Computed values

In4GaP3As2 (R3m), +1.2% biaxial strain in the (0001) plane by PBE+D3 → strain energy E_s 2.856 meV atom⁻¹, mean biaxial stress (tension positive) 1.411 GPa